Calculated properties

| compound | symmetry | functional | remark | bulk modulus B0 [GPa] |
|---|---|---|---|---|
| Sc8As4SbPSe2 | C2/m | PET-MAD-S 1.6 (machine-learned potential) | - | 82 |
| BaSrTl4S4 | P2/m | r²SCAN+rVV10 | - | 29 |
| BaSr2Zn | P4mm | GGA-PBEsol | - | 16 |
| TiWCr2N2 | P4mm | PET-OMat-S (machine-learned potential) | - | 290 |
| PdZnIn4 | P4/mmm | PET-OMat-S (machine-learned potential) | - | 46 |
| Ca5ZnIn4 | P4/mmm | GGA-PBEsol | - | 38 |
| CoPt4Ni4 | I4/mmm | MACE-MPA-0 (machine-learned potential) | - | 217 |
| Ta2TiNb12 | I4/m | SevenNet-0 (machine-learned potential) | - | 171 |
| Fe4Pd5 | I4/mmm | MEAM (force field) | doubtful: the cell is unstable against strain in DFT | 170 |
| La6RhTe2 | P-62m | PET-OMat-S (machine-learned potential) | - | 44 |
| V3Te | Pm-3n | GGA-PBEsol | - | 195 |
| TiNiGe half-Heusler | - | MACE-MPA-0 (machine-learned potential) | - | 139 |